DFT results

According to DFT (r2SCAN), an O atom (bonded to 2 In and 1 Ga; 3.20 Å from the defect) at an O vacancy holding one H (charge -1; as H on metal; the missing O was bonded to 2 Ga and 1 Zn; nearest metals Zn at 1.6 Å, Ga at 1.8 Å, Ga at 1.9 Å, Zn at 3.2 Å and In at 3.3 Å) in InGaZnO4 (amorphous) (remark: not checked against measurements; a learned potential made the glass; it may ionize in a larger cell; metals trap two of the electrons, and in HSE06 such forms are almost never as stable as charge +1; without the cell's charged background, about 0.2 eV higher per unit of positive charge; with the core hole its sign may differ) has an initial-state O 1s binding-energy shift (relative to its element's mean in the defect-free film) of 0.25 eV and an initial-state O 1s binding-energy shift (relative to the same atom without the defect) of -0.33 eV.